DFT results

Compound	Symmetry	Case	Method	Remark	Result	expt.
CoAsS	P2/m	-	DFT-PBEsol	-	calculated band gap 0.00 eV	CoAsS (cobaltite, Pca21): band gap 0.5 eV
C4H10Cl2N10Zn	C2/c, #15	at 12 GPa	rVV10	doubtful	mean electron effective mass 4.26 m_e	-
ZrTiSi4	P-1	+4.5% shear strain between [100] and [010]	MN15-L	-	density of states within about 0.4 eV of the Fermi level 0.291 states/eV per atom	-
GdTe2	P4/nmm, #129	-	DFT-PBEsol	-	lattice constant a 4.387 Å; lattice constant c 8.849 Å; density 8.043 g/cm³; mean distance to the nearest neighbour 3.150 Å; shortest distance from Gd to its first shell of neighbours 3.173 Å; longest distance from Gd to its first shell of neighbours 3.256 Å	-
BiCuCa	F-43m, #216	-	PET-OMat-S (machine-learned potential)	-	volume 25.1 Å³/atom	-
ZrMgN2	I41/amd, #141	-	PET-MAD-S 1.6 (machine-learned potential)	-	elastic constant C44 155.4 GPa; Poisson's ratio (Hill average) 0.196; longitudinal speed of sound in a polycrystal 8.496 km/s; transverse speed of sound in a polycrystal 5.223 km/s; elastic Debye temperature 761.7 K	-
ordered TiRhGa0.5Al0.5	P-6m2, #187	-	WC	-	density of states within about 0.2 eV of the Fermi level 0.650 states/eV per atom	-
Ag5Pd4	Immm, #71	-	DFT-PBEsol	-	bulk modulus 153 GPa	-